lead tin hafnium oxide (Pb2SnHfO6) (No. 160) / PBE / CBM effective mass: 0.36 m_0
indium scandium nitride (In5ScN6) (No. 157) / WC / CBM effective mass: 0.13 m_0
H4MgCdO4, nanosheet, +4% biaxial strain in its plane / r2SCAN / CBM effective mass: 0.52 m_0
magnesium titanium tantalum oxide (MgTiTa2O8) (No. 3) / PBEsol (remark: doubtful) / CBM effective mass: 2.50 m_0